DFT results

Formula, Case, Theory, Remark, Result
bare ruthenium(0001), "reaction [C4H9S]* + Ru(EtCp)(dmpd) → dmpd* + [C4H9S]Ru(EtCp) (Ru(EtCp)(dmpd) = (2,4-dimethylpentadienyl)(ethylcyclopentadienyl)ruthenium) at a full inhibitor layer of butanethiol (bound by BuSH → C4H9S* + ½ H2; 5.7 per nm²), less one molecule per cell,, surface cell area 1.57 nm², p = 10 Pa", transition-state theory on r2SCAN+rVV10, "not checked against measurements; a higher saddle may lie on the way; from a constrained structure, not a true saddle; with estimated vibrations", "lg(A/s⁻¹) for the forward reaction of the adsorbed reactant, T = 250 °C 14.0; base-10 logarithm of the unimolecular rate constant from the adsorbed state in s⁻¹ at 250 °C -13.9"
"amorphous Si2N2O slab bearing NH2 (1.7 nm⁻²), OH (3.4 nm⁻²) and NH (3.4 nm⁻²)", "reaction N-H* + MoF6 → N-MoF5* + HF, surface cell area 1.18 nm², p = 10 Pa", transition-state theory on r2SCAN+rVV10, this method missed its lab check on sticking probabilities; includes a surface proton's move; its edge-sharing tetrahedra may be unusually reactive; one patch of a glass that a learned potential made; the slab has a lower form; with estimated vibrations, "lg(A/s⁻¹) for the forward reaction of the adsorbed reactant, T = 250 °C 13.1; base-10 logarithm of the unimolecular rate constant from the adsorbed state in s⁻¹ at 250 °C 3.3"
amorphous SiO2 with 4.1×10¹⁴ OH/cm², "reaction O-[C3H9Si]* + Ta(NMe2)5 → O-Ta(NMe2)4* + [C3H9Si]NMe2 (Ta(NMe2)5 = pentakis(dimethylamido)tantalum) at a full inhibitor layer of (dimethylamino)trimethylsilane (bound by SiMe3(NMe2) + H* → SiC3H9* + C2H7N; 2.8 per nm²), surface cell area 1.45 nm², p = 10 Pa", transition-state theory on r2SCAN+rVV10, "not checked against measurements; from a constrained structure, not a true saddle; one patch of a glass that a learned potential made; the slab has a lower form; with estimated vibrations", "lg(A/s⁻¹) for the forward reaction of the adsorbed reactant, T = 250 °C 12.7; base-10 logarithm of the unimolecular rate constant from the adsorbed state in s⁻¹ at 250 °C -21.4"
"amorphous Si3N4 film surface with NH2 and NH site densities of 4.3 and 4.3 nm⁻², respectively", "reaction N-[C4H8O]* + HfCp(NMe2)3 → N-Hf(C5H5)(NMe2)2* + [C4H8O]NMe2* (HfCp(NMe2)3 = (cyclopentadienyl)tris(dimethylamido)hafnium) at a full inhibitor layer of butanal (bound by butanal → C4H8O*; 0.9 per nm²), surface cell area 1.16 nm², p = 10 Pa", transition-state theory on r2SCAN+rVV10, "not checked against measurements; a structure isn't fully relaxed; from a constrained structure, not a true saddle; its edge-sharing tetrahedra may be unusually reactive; one patch of a glass that a learned potential made; the slab has a lower form; with estimated vibrations", "lg(A/s⁻¹) for the forward reaction of the adsorbed reactant, T = 250 °C 11.1; base-10 logarithm of the unimolecular rate constant from the adsorbed state in s⁻¹ at 250 °C -43.2"
amorphous HfO2 with 6.7 OH per nm², "reaction O-H* + HfCp(OMe)3 → O-Hf(OMe)3* + CpH (HfCp(OMe)3 = (cyclopentadienyl)trimethoxohafnium) at a full inhibitor layer of bis(dimethylamino)dimethylsilane (bound by SiMe2(NMe2)2 + H* → SiC4H12N* + C2H7N; 1.7 per nm²), less one molecule per cell,, 1.19 nm² cell, gas at 10 Pa", transition-state theory on r2SCAN+rVV10, not checked against measurements; a higher saddle may lie on the way; one patch of a glass that a learned potential made; with estimated vibrations, "lg(A/s⁻¹) for the forward reaction of the adsorbed reactant, T = 250 °C 13.1; base-10 logarithm of the unimolecular rate constant from the adsorbed state in s⁻¹ at 250 °C 0.3"
bare tungsten(110), "reaction [C2H3O2]* + HfCp(NMe2)3 → NMe2* + [C2H3O2]Hf(C5H5)(NMe2)2* (HfCp(NMe2)3 = (cyclopentadienyl)tris(dimethylamido)hafnium) at a full inhibitor layer of acetic acid (bound by AcOH → C2H3O2* + ½ H2; 7.4 per nm²), surface cell area 1.48 nm², p = 10 Pa", transition-state theory on r2SCAN+rVV10, "not checked against measurements; from a constrained structure, not a true saddle; with estimated vibrations", "lg(A/s⁻¹) for the forward reaction of the adsorbed reactant, T = 250 °C 8.2; base-10 logarithm of the unimolecular rate constant from the adsorbed state in s⁻¹ at 250 °C -71.4"
clean TiN(100), "reaction AlMe3 → AlMe2* + Me* (AlMe3 = trimethylaluminium), surface cell area 1.16 nm², p = 10 Pa", transition-state theory on r2SCAN+rVV10, this method missed its lab check on sticking probabilities; with estimated vibrations, "lg(A/s⁻¹) for the forward reaction of the adsorbed reactant, T = 250 °C 12.8; base-10 logarithm of the unimolecular rate constant from the adsorbed state in s⁻¹ at 250 °C -1.9"
amorphous Al2O3 with 7.2×10¹⁴ OH/cm², "reaction MoCl5 → MoCl4* + Cl* at a full inhibitor layer of 1,2,4-triazole (bound by triazole + OH* → C2H2N3* + H2O; 2.7 per nm²), surface cell area 1.11 nm², p = 10 Pa", transition-state theory on r2SCAN+rVV10, "not checked against measurements; from a constrained structure, not a true saddle; one patch of a glass that a learned potential made; the slab has a lower form; the top may be a constrained point on the way into the layer; with estimated vibrations", "lg(A/s⁻¹) for the forward reaction of the adsorbed reactant, T = 400 °C 11.6; base-10 logarithm of the unimolecular rate constant from the adsorbed state in s⁻¹ at 400 °C 3.2"
bare Mo(110), "reaction Mo(NMe2)4 → Mo(NMe2)3* + NMe2* (Mo(NMe2)4 = tetrakis(dimethylamido)molybdenum) at a full inhibitor layer of aniline (bound by aniline → C6H6N* + ½ H2; 2.6 per nm²), 1.54 nm² cell, gas at 10 Pa", transition-state theory on r2SCAN+rVV10, "not checked against measurements; a structure isn't fully relaxed; from a constrained structure, not a true saddle; with estimated vibrations", "lg(A/s⁻¹) for the forward reaction of the adsorbed reactant, T = 250 °C 9.4; base-10 logarithm of the unimolecular rate constant from the adsorbed state in s⁻¹ at 250 °C -31.7"
amorphous TiO2 with 4.1×10¹⁴ OH/cm², "reaction MoCl5 → MoCl4* + Cl* at a full inhibitor layer of bis(dimethylamino)dimethylsilane (bound by SiMe2(NMe2)2 + H* → SiC4H12N* + C2H7N; 2.0 per nm²), less one molecule per cell,, surface cell area 1.46 nm², p = 10 Pa", transition-state theory on r2SCAN+rVV10, "not checked against measurements; from a constrained structure, not a true saddle; one patch of a glass that a learned potential made; with estimated vibrations", "lg(A/s⁻¹) for the forward reaction of the adsorbed reactant, T = 400 °C 12.4; base-10 logarithm of the unimolecular rate constant from the adsorbed state in s⁻¹ at 400 °C 8.2"